{"compound": "CuInSTe", "space_group": "I2_12_12_1, No. 24", "method": "MACE-MPA-0+D3(BJ) (machine-learned potential)", "heat of formation [eV per atom]": -0.3}
{"compound": "Ba2Rh", "space_group": "P63mc", "method": "HSE06", "heat of formation [eV per atom]": -0.2}
{"compound": "RhPt2Ga2", "space_group": "P-3m1, No. 164", "method": "r²SCAN+SOC", "heat of formation [eV per atom]": -0.6}
{"compound": "Y3In", "space_group": "P4/mmm, No. 123", "method": "LDA", "heat of formation [eV per atom]": -0.3}
{"compound": "Ba2Zn2SiPb", "space_group": "P-6m2", "method": "PBEsol", "heat of formation [eV per atom]": -0.4}
{"compound": "ZnCd2Hg3Te6", "space_group": "P3m1", "method": "PET-MAD-S 1.6+D3(BJ) (machine-learned potential)", "heat of formation [eV per atom]": -0.4}
{"compound": "Pd3Cu2In", "space_group": "P-6m2, No. 187", "method": "mBEEF", "remark": "doubtful: it includes the strain energy of another functional's geometry", "heat of formation [eV per atom]": 0.1}
{"compound": "VWIrNi", "space_group": "Pmmm, No. 47", "method": "PET-OMat-S (machine-learned potential)", "heat of formation [eV per atom]": -0.3}
{"compound": "Mg2HfPt3", "space_group": "P4/mmm, No. 123", "method": "optB86b-vdW", "remark": "doubtful: it includes the strain energy of another functional's geometry", "heat of formation [eV per atom]": -0.9}
{"compound": "Sr2OIBr", "space_group": "Ima2, No. 46", "method": "PBEsol", "heat of formation [eV per atom]": -2.4}
{"compound": "Cs2CaBrClI2", "space_group": "Immm, No. 71", "method": "PBEsol", "heat of formation [eV per atom]": -2.0}
{"compound": "TaNbSi2P2", "space_group": "P4mm, No. 99", "method": "PBEsol", "heat of formation [eV per atom]": -0.8}
{"compound": "Ti3Si", "space_group": "Pm-3m", "method": "PBEsol", "heat of formation [eV per atom]": -0.5}
{"compound": "ScGeSbSe4", "space_group": "R3m, No. 160", "method": "LDA", "remark": "doubtful: it includes the strain energy of another functional's geometry", "heat of formation [eV per atom]": -0.7}
{"compound": "Ge3S2Se", "space_group": "Cmcm, No. 63", "method": "r2SCAN", "heat of formation [eV per atom]": -0.2}
{"compound": "MgGeSb2O8", "space_group": "C2/m", "method": "WC", "remark": "doubtful: it includes the strain energy of another functional's geometry", "heat of formation [eV per atom]": -1.4}
{"compound": "K2PtTe2", "space_group": "Cmc2_1, No. 36", "method": "SevenNet-0 (machine-learned potential)", "heat of formation [eV per atom]": -0.8}
{"compound": "BaSe3", "space_group": "Pc", "method": "rev-vdW-DF2", "remark": "doubtful: it includes the strain energy of another functional's geometry", "heat of formation [eV per atom]": -1.1}
{"compound": "CuCdInS3", "space_group": "Cm, No. 8", "method": "SevenNet-l3i5 (machine-learned potential)", "heat of formation [eV per atom]": -0.5}
{"compound": "CsLiTeBr6", "space_group": "P312", "method": "PBEsol", "heat of formation [eV per atom]": -1.1}
{"compound": "Mg3Ta2NbPt6", "space_group": "Cmmm, No. 65", "method": "PBEsol", "heat of formation [eV per atom]": -0.8}
{"compound": "AlIn2GaPSb3", "space_group": "Pm, No. 6", "method": "HSE06", "heat of formation [eV per atom]": -0.2}
{"compound": "V2PdAgS4", "space_group": "P-3m1", "method": "r²SCAN+SOC", "heat of formation [eV per atom]": -0.8}
{"compound": "PtZn3", "space_group": "P6_3/mmc, No. 194", "method": "HSE06", "heat of formation [eV per atom]": -0.4}
{"compound": "Ba4As2BrI", "space_group": "R-3m, No. 166", "method": "SevenNet-0 (machine-learned potential)", "heat of formation [eV per atom]": -1.6}
{"compound": "Na2Li2SnO4", "space_group": "C2/m, No. 12", "method": "r²SCAN+D3(BJ)-ATM", "remark": "doubtful: it includes the strain energy of another functional's geometry", "heat of formation [eV per atom]": -2.0}
{"compound": "Ti2Pt3", "space_group": "I4/mmm, No. 139", "method": "PET-OMat-S (machine-learned potential)", "heat of formation [eV per atom]": -0.8}
{"compound": "Na2TlPO4", "space_group": "I-42m, No. 121", "method": "HSE06", "heat of formation [eV per atom]": -2.0}
{"compound": "Pd3Te2", "space_group": "R32, No. 155", "method": "revTPSS", "heat of formation [eV per atom]": -0.3}
{"compound": "Zn7S6Te", "space_group": "Imm2", "method": "HSE06", "heat of formation [eV per atom]": -0.9}
{"compound": "MgYAl4", "space_group": "Immm", "method": "SG4", "heat of formation [eV per atom]": -0.3}
{"compound": "Li2SrCaBi2", "space_group": "P-3m1, No. 164", "method": "HSE06", "heat of formation [eV per atom]": -0.9}